* VWC2 (Imm2): PET-OMat-S (machine-learned potential) excess enthalpy over a mechanical mixture of P-6m2 VC and P-6m2 WC -14.35 meV/atom